DFT results

Within band alignment in G0W0 (on r2SCAN's bands), V₂MoO₈ (010) (Pmn2₁) is found to have an IP (G0W0) of 9.13 eV and a G0W0 electron affinity of the most stable surface of 6.41 eV. Within band alignment in G0W0 (on r2SCAN's bands), PbBiO₂I (107) (I4mm) is found to have an IP (G0W0) of 6.39 eV and a G0W0 electron affinity of the most stable surface of 3.59 eV.